| crystal | space group | case | theory | remark | initial-state Sn 3d binding-energy shift from the perfect crystal (mean over 2 atoms 1.9 Å from the defect's centre) [eV] | initial-state Sn 3d binding-energy shift from the perfect crystal (mean over 2 atoms 3.2 Å from the defect's centre) [eV] | initial-state Sn 3d binding-energy shift from the perfect crystal (one atom 3.3 Å from the defect's centre) [eV] | initial-state Sn 3d binding-energy shift from the perfect crystal (one atom 3.4 Å from the defect's centre) [eV] | initial-state Sn 3d binding-energy shift from the perfect crystal (one atom 4.9 Å from the defect's centre) [eV] | initial-state Sn 3d binding-energy shift from the perfect crystal (mean over 2 atoms 5.6 Å from the defect's centre) [eV] |
|---|---|---|---|---|---|---|---|---|---|---|
| α-SnO | P4/nmm | vacancy–N defect pair (VO–NO), charge state +1 | r2SCAN meta-GGA | such values missed their lab check, which had only other elements | 0.09 | 0.07 | 0.33 | 0.31 | 0.28 | 0.30 |